{"compound": "rhombohedral ordered Mg0.5Zn0.5O", "space_group": "No. 160", "system": "-1.5% biaxial strain parallel to (10-10)", "method": "DFT-PBEsol", "energy difference ΔE with respect to the unstrained lattice [meV/atom]": 3.287, "average of the two in-plane principal stresses (tension taken as positive) [GPa]": -2.834}